Calculations on the (110) facet of GaN (gallium(III) nitride) (#223) with DFT (r2SCAN) yield a specific surface energy of 1.2 J/m2.
With DFT (r2SCAN), we obtain for the (310) facet of Zr3Ta2Ga3C (zirconium tantalum gallium carbide) (#63) a specific surface energy of 2.0 J/m2.
With DFT (r2SCAN), we obtain for the (031) facet of Ti3Fe3AlSb3 (titanium iron aluminum antimonide) (#44) (spin polarisation off) (remark: may be polar) a specific surface energy of 1.6 J/m2.
Calculations on the (110) surface of ScBO3 (C2/c) with DFT (r2SCAN) yield a specific surface energy of 1.0 J/m2.
Calculations on the (11-21) facet of CsBiTe2 (cesium bismuth telluride) (#164) with r2SCAN+rVV10 yield a specific surface energy of 0.3 J/m2.
Calculations on the (0001) facet of Zr3Pt2N2 (zirconium platinum nitride) (#166) with DFT (r2SCAN) yield a specific surface energy of 1.0 J/m2.
With DFT (r2SCAN), we obtain for the (331) surface of ThZrO4 (Fd-3m) a specific surface energy of 1.0 J/m2.
Calculations on the (101) facet of Li2Pd2Be intermetallic (#6) with DFT (r2SCAN) yield a specific surface energy of 1.0 J/m2.